At the AM05 level, fcc gold (+3% uniaxial strain along [110], other dimensions held) (remark: doubtful) shows an energy difference ΔE with respect to the unstrained lattice of 8.946 meV atom⁻¹.

At the WC level, Hf2AgCu [P4/mmm, No. 123] shows an enthalpy of formation of 0.0 eV per atom.